When AgFeMo2O8 (space group #15) is calculated with r²SCAN+U shifted to the HSE06 gap, the energy at which direct absorption first reaches 1 per micrometre is 2.99 eV, the calculated optical absorption onset relative to Eg is 0.10 eV, the energy at which direct absorption first reaches 10 per micrometre is 3.74 eV, the direct absorption coefficient at 589 nm is 0.00 per μm and the η_max of an ideal 0.5 μm thick solar cell (direct transitions only) is 4.3 %. When Ba3(PO4)2 (space group P21/c) is calculated with r²SCAN shifted to the HSE06 gap, the energy at which direct absorption first reaches 1 per micrometre is 6.80 eV, the calculated optical absorption onset relative to Eg is 0.97 eV, the energy at which direct absorption first reaches 10 per micrometre is 7.37 eV, the direct absorption coefficient at 589 nm is 0.00 per μm and the η_max of an ideal 0.5 μm thick solar cell (direct transitions only) is 0.0 %. When antifluorite Li6CoO4 is calculated with r²SCAN+U shifted to the HSE06 gap, the energy at which direct absorption first reaches 1 per micrometre is 4.60 eV, the calculated optical absorption onset relative to Eg is 0.22 eV, the energy at which direct absorption first reaches 10 per micrometre is 4.72 eV, the direct absorption coefficient at 589 nm is 0.00 per μm and the η_max of an ideal 0.5 μm thick solar cell (direct transitions only) is 0.0 %. We ran r²SCAN+rVV10 shifted to the HSE06 gap on C22H42Cl4N4Pd (space group #12) and found that its energy at which direct absorption first reaches 1 per micrometre is 4.31 eV, its calculated optical absorption onset relative to Eg is 0.71 eV, its energy at which direct absorption first reaches 10 per micrometre is 4.56 eV, its direct absorption coefficient at 589 nm is 0.00 per μm and its η_max of an ideal 0.5 μm thick solar cell (direct transitions only) is 0.1 %. When NH4CaBr3 (space group #62) is calculated with r²SCAN+rVV10 shifted to the HSE06 gap, the energy at which direct absorption first reaches 1 per micrometre is 5.65 eV, the calculated optical absorption onset relative to Eg is 0.12 eV, the energy at which direct absorption first reaches 10 per micrometre is 6.51 eV, the direct absorption coefficient at 589 nm is 0.00 per μm and the η_max of an ideal 0.5 μm thick solar cell (direct transitions only) is 0.0 %. When Rb3K3CoF8 (space group #166) is calculated with r²SCAN+U shifted to the HSE06 gap, the energy at which direct absorption first reaches 1 per micrometre is 6.20 eV, the calculated optical absorption onset relative to Eg is 1.91 eV, the energy at which direct absorption first reaches 10 per micrometre is 7.36 eV, the direct absorption coefficient at 589 nm is 0.00 per μm and the η_max of an ideal 0.5 μm thick solar cell (direct transitions only) is 0.0 %. When PmScS3 (space group Pnma) is calculated with r²SCAN shifted to the HSE06 gap (remark: 4f levels left out), the energy at which direct absorption first reaches 1 per micrometre is 3.05 eV, the calculated optical absorption onset relative to Eg is 0.17 eV, the energy at which direct absorption first reaches 10 per micrometre is 3.34 eV, the direct absorption coefficient at 589 nm is 0.00 per μm and the η_max of an ideal 0.5 μm thick solar cell (direct transitions only) is 4.3 %. When C4H4Li2O6 (space group #14) is calculated with r²SCAN+rVV10 shifted to the HSE06 gap, the energy at which direct absorption first reaches 1 per micrometre is 6.24 eV, the calculated optical absorption onset relative to Eg is 0.02 eV, the energy at which direct absorption first reaches 10 per micrometre is 6.47 eV, the direct absorption coefficient at 589 nm is 0.00 per μm and the η_max of an ideal 0.5 μm thick solar cell (direct transitions only) is 0.0 %. We ran r²SCAN shifted to the HSE06 gap on KSbP2S6 (space group P21) and found that its energy at which direct absorption first reaches 1 per micrometre is 3.31 eV, its calculated optical absorption onset relative to Eg is 0.15 eV, its energy at which direct absorption first reaches 10 per micrometre is 3.58 eV, its direct absorption coefficient at 589 nm is 0.00 per μm and its η_max of an ideal 0.5 μm thick solar cell (direct transitions only) is 2.1 %. We ran r²SCAN shifted to the HSE06 gap on SrAg2ZrF8 (space group #47) and found that its energy at which direct absorption first reaches 1 per micrometre is 5.15 eV, its calculated optical absorption onset relative to Eg is 0.66 eV, its energy at which direct absorption first reaches 10 per micrometre is 5.60 eV, its direct absorption coefficient at 589 nm is 0.00 per μm and its η_max of an ideal 0.5 μm thick solar cell (direct transitions only) is 0.0 %. We ran r²SCAN shifted to the HSE06 gap on RbBiF4 (space group Pmmn) and found that its energy at which direct absorption first reaches 1 per micrometre is 6.63 eV, its calculated optical absorption onset relative to Eg is 0.12 eV, its energy at which direct absorption first reaches 10 per micrometre is 6.68 eV, its direct absorption coefficient at 589 nm is 0.00 per μm and its η_max of an ideal 0.5 μm thick solar cell (direct transitions only) is 0.0 %. When NaBi(CO3)2 (space group #15) is calculated with r²SCAN shifted to the HSE06 gap, the energy at which direct absorption first reaches 1 per micrometre is 5.46 eV, the calculated optical absorption onset relative to Eg is 0.00 eV, the energy at which direct absorption first reaches 10 per micrometre is 5.62 eV, the direct absorption coefficient at 589 nm is 0.00 per μm and the η_max of an ideal 0.5 μm thick solar cell (direct transitions only) is 0.0 %. We ran r²SCAN shifted to the HSE06 gap on Na17Al5O16 (space group #8) and found that its energy at which direct absorption first reaches 1 per micrometre is 4.49 eV, its calculated optical absorption onset relative to Eg is 0.37 eV, its energy at which direct absorption first reaches 10 per micrometre is 5.30 eV, its direct absorption coefficient at 589 nm is 0.00 per μm and its η_max of an ideal 0.5 μm thick solar cell (direct transitions only) is 0.0 %. We ran r²SCAN+rVV10 shifted to the HSE06 gap on C5H9BCl3CuNO3 (space group #9) and found that its energy at which direct absorption first reaches 1 per micrometre is 3.47 eV, its calculated optical absorption onset relative to Eg is 0.09 eV, its energy at which direct absorption first reaches 10 per micrometre is 4.54 eV, its direct absorption coefficient at 589 nm is 0.00 per μm and its η_max of an ideal 0.5 μm thick solar cell (direct transitions only) is 0.9 %. We ran r²SCAN shifted to the HSE06 gap on Sr2SeF2 (space group #139) and found that its energy at which direct absorption first reaches 1 per micrometre is 4.25 eV, its calculated optical absorption onset relative to Eg is 0.17 eV, its energy at which direct absorption first reaches 10 per micrometre is 4.56 eV, its direct absorption coefficient at 589 nm is 0.00 per μm and its η_max of an ideal 0.5 μm thick solar cell (direct transitions only) is 0.0 %. When C7H4ClFO (space group P21/c) is calculated with r²SCAN+rVV10 shifted to the HSE06 gap, the energy at which direct absorption first reaches 1 per micrometre is 4.15 eV, the calculated optical absorption onset relative to Eg is 0.05 eV, the energy at which direct absorption first reaches 10 per micrometre is 4.17 eV, the direct absorption coefficient at 589 nm is 0.00 per μm and the η_max of an ideal 0.5 μm thick solar cell (direct transitions only) is 0.0 %.